Calculated properties

r²SCAN+rVV10 predicts that InAsO4 [Pbcn] has a theoretical energy band gap of 2.46 eV.

r²SCAN+rVV10 predicts that KInTe2 [I-42d] has a density of 4.36 g/cm3, an E_compound − E_competing phases of 76 meV per atom and a crystal binding energy relative to isolated atoms of 2.95 eV/atom.

r²SCAN+D4 gives Pt3Cu2B [Cmcm] a density of 16.06 g/cm3, an E_compound − E_competing phases of 27 meV per atom and a density of states at the Fermi level of 0.29 per eV per atom.

r²SCAN+rVV10 gives the (100) surface of Mg2HgS3 [Cmc21] a surface formation energy of 0.54 J m-2.

r²SCAN, against HSE06's band edges gives the Al_Si defect in tetragonal silicon(IV) sulfide an acceptor level position above Ev of 0.93 eV, a depth of the defect's deepest level from the nearer band edge of 0.93 eV, an acceptor PL peak energy of 2.81 eV and a classical carrier capture barrier ΔEb of 4.24 eV.

r²SCAN+rVV10 predicts that TlSi3P2 [C2/m] (remark: with spin-orbit coupling) has an E_compound − E_competing phases of 48 meV per atom.

DFT (r2SCAN) gives the (001) surface of Nb3Co2Au3 [P4mm] (remark: on the first side of (001), next to Au) an energy barrier for H2O dissociation from the molecularly adsorbed state (r²SCAN) of 1.43 eV, a r2SCAN activation energy for H2O dissociation from the gas phase of 1.16 eV, an energy of dissociatively adsorbed H2O with adjacent fragments, using the r²SCAN functional of 0.51 eV and a r2SCAN transition-state energy for H2O dissociation of 1.16 eV.

r²SCAN+rVV10 predicts that In10Ga4Se21 [P31c] has a shear elastic modulus of 9 GPa and an elastic modulus of 26 GPa.